{"formula": "clean ruthenium (0001) surface", "case": "reaction Hf(MeCp)2Me(OMe) → C14H19HfO* + H* (by C-H scission; Hf(MeCp)2Me(OMe) = methoxo(methyl)bis(methylcyclopentadienyl)hafnium) at a full inhibitor layer of pyridine (bound by pyridine → pyridine*; 2.5 per nm²), less one molecule per cell,, 1.57 nm² surface unit cell", "xc": "rev-vdW-DF2//r²SCAN+rVV10", "remark": "not checked against measurements; an unconfirmed saddle", "apparent barrier (transition state vs. separated reactants) [eV]": -0.89, "ETS − EIS, with the adsorbed state as initial state (IS) [eV]": 0.28, "increase in TS energy caused by the inhibitor, relative to the uninhibited surface, each at its best site [eV]": 0.84}
{"formula": "amorphous Si3N4 with 4.3 NH2 and 4.3 NH per nm²", "case": "reaction N-H* + WF6 → N-WF5* + HF at a full inhibitor layer of acetic acid (bound by AcOH + NH2* → C2H3O2* + NH3; 4.3 per nm²), less one molecule per cell,, 1.16 nm² cell", "xc": "optB88-vdW//r²SCAN+rVV10", "remark": "not checked against measurements; its edge-sharing tetrahedra may be unusually reactive; one patch of a glass that a learned potential made; the slab has a lower form", "apparent barrier (transition state vs. separated reactants) [eV]": 0.50, "ETS − EIS, with the adsorbed state as initial state (IS) [eV]": 1.22, "increase in TS energy caused by the inhibitor, relative to the uninhibited surface, each at its best site [eV]": 0.99, "adsorbed-product state energy with respect to the isolated reactants [eV]": -0.91, "ΔEr for non-interacting reactants going to non-interacting products [eV]": -0.24}
{"formula": "amorphous SiO2 with 4.1 OH per nm²", "case": "reaction [C4H12NSi]* + Mo(C6H6)2 → [C4H12NSi]Mo(C6H6)* + C6H6 at a full inhibitor layer of bis(dimethylamino)dimethylsilane (bound by SiMe2(NMe2)2 + H* → SiC4H12N* + C2H7N; 2.1 per nm²), 1.45 nm² cell", "xc": "optB88-vdW//r²SCAN+rVV10", "remark": "not checked against measurements; a structure isn't fully relaxed; from a constrained structure, not a true saddle; one patch of a glass that a learned potential made; the slab has a lower form", "apparent barrier (transition state vs. separated reactants) [eV]": 0.88}
{"formula": "bare Cu(111)", "case": "reaction Ta(NMe2)5 → Ta(NMe2)4* + NMe2* (Ta(NMe2)5 = pentakis(dimethylamido)tantalum) at a full inhibitor layer of acetic acid (bound by AcOH → C2H3O2* + ½ H2; 6.7 per nm²), 1.48 nm² cell", "xc": "optB88-vdW//r²SCAN+rVV10", "remark": "not checked against measurements; a surface atom is drawn up, over an unknown barrier; from a constrained structure, not a true saddle; the inhibitors move aside, over an unknown barrier", "apparent barrier (transition state vs. separated reactants) [eV]": 1.28, "ETS − EIS, with the adsorbed state as initial state (IS) [eV]": 2.06, "increase in TS energy caused by the inhibitor, relative to the uninhibited surface, each at its best site [eV]": 1.21}
{"formula": "a-Al₂O₃ with an OH site density of 7.2 sites/nm²", "case": "reaction MoCl5 → MoCl4* + Cl* at a full inhibitor layer of 1,3-diisopropylimidazol-2-ylidene (bound by IiPr → IiPr*; 0.9 per nm²), 1.11 nm² surface unit cell", "xc": "HSE06-D3(BJ)//r²SCAN+rVV10", "remark": "not checked against measurements; from a constrained structure, not a true saddle; one patch of a glass that a learned potential made; the slab has a lower form", "apparent barrier (transition state vs. separated reactants) [eV]": -1.21, "ETS − EIS, with the adsorbed state as initial state (IS) [eV]": 0.96, "increase in TS energy caused by the inhibitor, relative to the uninhibited surface, each at its best site [eV]": 0.75}
{"formula": "clean tungsten (110) surface", "case": "reaction [C6H13S]* + HfCp(NMe2)3 → NMe2* + [C6H13S]Hf(C5H5)(NMe2)2 (HfCp(NMe2)3 = (cyclopentadienyl)tris(dimethylamido)hafnium) at a full inhibitor layer of hexanethiol (bound by HexSH → C6H13S* + ½ H2; 6.1 per nm²), less one molecule per cell,, 1.48 nm² surface unit cell", "xc": "optB88-vdW//r²SCAN+rVV10", "remark": "not checked against measurements; from a constrained structure, not a true saddle; the reference layer relaxed to a lower form", "apparent barrier (transition state vs. separated reactants) [eV]": 6.73, "ETS − EIS, with the adsorbed state as initial state (IS) [eV]": 7.77}